DFT results

We ran r2SCAN on BaTaO3 [Pm-3m] and found that its electron mean free path–resistivity product λρ_0 is 15.1 10⁻¹⁶ Ω m², its resistivity times electron mean free path along the axis where the product is smallest is 15.1 10⁻¹⁶ Ω m², its ρλ figure of merit along the least favorable axis is 15.1 10⁻¹⁶ Ω m² and its degree of current spin polarization (negative when minority-spin dominated) is 0.00 %.
We ran r2SCAN+rVV10 on Ag3TeSe4 [Cmmm] and found that its electron mean free path–resistivity product λρ_0 is 16.1 10⁻¹⁶ Ω m², its resistivity times electron mean free path along the axis where the product is smallest is 15.7 10⁻¹⁶ Ω m², its ρλ figure of merit along the least favorable axis is 16.7 10⁻¹⁶ Ω m² and its degree of current spin polarization (negative when minority-spin dominated) is 0.00 %.
We ran r2SCAN on tetragonal IrAuIn₄ [P4/mmm, #123] and found that its electron mean free path–resistivity product λρ_0 is 10.9 10⁻¹⁶ Ω m², its resistivity times electron mean free path along the axis where the product is smallest is 10.5 10⁻¹⁶ Ω m², its ρλ figure of merit along the least favorable axis is 11.9 10⁻¹⁶ Ω m² and its degree of current spin polarization (negative when minority-spin dominated) is 0.00 %.